CoSi4 in I4/mmm, #139; r²SCAN; shortest Co–Si distance 2.29 Å
Bi2CdHfO6 in R3, #146; r²SCAN; shortest Hf–O distance 2.03 Å; shortest Cd–O distance 2.22 Å; shortest Bi–O distance 2.23 Å
AgNbF6 in C2/m, #12; r²SCAN; shortest Nb–F distance 1.91 Å; shortest Ag–F distance 2.42 Å
ordered FrI0.2Br0.8 in Immm, #71; r2SCAN+rVV10; shortest Fr–Br distance 3.67 Å; shortest Fr–I distance 3.74 Å